Calculated properties

* BiSbTe3 [P2/m, monoclinic], boron substituting for tellurium (B_{Te}), an ordered alloy, on the 2n site with 1 Sb + 2 Bi neighbours at a mean 3.04 Å, with the pure elements as reservoirs: r2SCAN+rVV10 with HSE06 band edges (remark: an unsure finite-size correction; not checked against measurements) formation energy with the Fermi level at midgap 3.59 eV, lowest-formation-energy charge state at midgap -1 e